According to DFT-PBEsol, substitutional Pb on the Ti site in FeB-type TiB (x_Pb = 6.25%) has a density of states within about 0.4 eV of the Fermi level of 0.485 states/eV per atom. At the N12 level, substitutional W on the Mo site in orthorhombic Hf2MoZn2 (No. 65) (1 out of 7) shows a density of states within about 0.4 eV of the Fermi level of 0.783 states/eV per atom.